Calculated properties

r2SCAN+U+rVV10 gives Na2Ni(C5O5)2·6H2O in P-1, No. 2 an E_VBM − E_VBM(opposite spin) of 0.04 eV and a spin splitting between the conduction band edges of 0.01 eV.
r2SCAN+U gives the silver copper fluoride Ag2Cu3F8 in P-1, No. 2 an E_VBM − E_VBM(opposite spin) of 0.06 eV and a spin splitting between the conduction band edges of 0.74 eV.
r2SCAN+U predicts that the calcium nickel oxide CaNi2O4 in C2/m, No. 12 has an E_VBM − E_VBM(opposite spin) of 0.88 eV and a spin splitting between the conduction band edges of 1.48 eV.
r2SCAN+U predicts that CaPuGe2O7 in C2, No. 5 has an E_VBM − E_VBM(opposite spin) of 1.04 eV and a spin splitting between the conduction band edges of 0.98 eV.
DFT-r2SCAN predicts that Y16Se16F15 in Pm, No. 6 has an E_VBM − E_VBM(opposite spin) of 2.12 eV and a spin splitting between the conduction band edges of 0.03 eV.
r2SCAN+U predicts that the iron titanium oxide Fe9Ti7O24 in P1, No. 1 has an E_VBM − E_VBM(opposite spin) of 0.09 eV and a spin splitting between the conduction band edges of 0.40 eV.
r2SCAN+U predicts that NiTi3V2(PO4)6 in R3, No. 146 has an E_VBM − E_VBM(opposite spin) of 1.85 eV and a spin splitting between the conduction band edges of 0.13 eV.
r2SCAN+U predicts that the titanium vanadium oxide TiVO4 in C2221, No. 20 has an E_VBM − E_VBM(opposite spin) of 1.51 eV and a spin splitting between the conduction band edges of 0.83 eV.
r2SCAN+U predicts that the cesium sodium cerium fluoride Cs2NaCeF6 in Fm-3m, No. 225 has an E_VBM − E_VBM(opposite spin) of 4.66 eV and a spin splitting between the conduction band edges of 0.70 eV.
r2SCAN+U predicts that V2(PO4)(P2O7) in P-1, No. 2 has an E_VBM − E_VBM(opposite spin) of 1.82 eV and a spin splitting between the conduction band edges of 1.01 eV.
r2SCAN+U+rVV10 gives C7H10CoN2O11 in P-1, No. 2 an E_VBM − E_VBM(opposite spin) of 0.11 eV and a spin splitting between the conduction band edges of 0.01 eV.
r2SCAN+U predicts that NpSnBr6 in P-31c has an E_VBM − E_VBM(opposite spin) of 0.13 eV and a spin splitting between the conduction band edges of 0.93 eV.
r2SCAN+rVV10 predicts that C10H13Cl3CoN4 in Cc has an E_VBM − E_VBM(opposite spin) of 0.30 eV and a spin splitting between the conduction band edges of 0.70 eV.
r2SCAN+rVV10 gives C26H24CoF2N8O10 in P-1 an E_VBM − E_VBM(opposite spin) of 0.58 eV and a spin splitting between the conduction band edges of 0.04 eV.
r2SCAN+U+rVV10 predicts that the copper tantalum fluoride CuTa2F12 in P-1, No. 2 has an E_VBM − E_VBM(opposite spin) of 0.63 eV and a spin splitting between the conduction band edges of 2.50 eV.
r2SCAN+U predicts that Mn3Cm2Sb3O14 in C2/m has an E_VBM − E_VBM(opposite spin) of 0.15 eV and a spin splitting between the conduction band edges of 0.48 eV.